Calculated properties

Within DFT (r2SCAN), RbGe (I4$_{1}$/acd) is found to have a formation energy from the elements of -0.27 eV atom⁻¹.
K$_{2}$ReBr$_{4}$F$_{2}$ (C2/m) was studied in r2SCAN+rVV10 shifted to the HSE06 gap, where its refractive index n for 589 nm light polarised nearly normal to the b–c plane equals 1.71, its n at 589 nm along the indicatrix axis 20° from the crystallographic c axis equals 1.98 and its 589 nm refractive index along an indicatrix axis inclined at 18° to b equals 1.98.
Within r2SCAN+rVV10, Rb$_{2}$DyAcSe$_{4}$ (P2/m) is found to have a m$_{e}$* along b of 0.49 m_0, an electron effective mass along [100] of 0.53 m_0 and an effective electron mass along c* of 0.76 m_0.
C$_{12}$H$_{26}$N$_{8}$O$_{10}$Pt (P-1) was studied in r2SCAN+rVV10, where its formation energy from the elements equals -0.39 eV atom⁻¹.
Within DFT (r2SCAN), Y2RuPt (P4/mmm) is found to have a formation energy from the elements of -0.85 eV atom⁻¹.
Within r2SCAN+rVV10, Rb$_{2}$BaSnTe$_{4}$ (I-42m) is found to have a cell volume per atom of 39.1 A^3/atom.
Within r2SCAN+rVV10, PdGeTe3 (C2/m) is found to have a K$_{0}$ of 25 GPa.
Within DFT (r2SCAN), Na$_{2}$Cu$_{2}$S$_{3}$ (C2/m) is found to have a density of states at the Fermi level of 0.59 per eV per atom.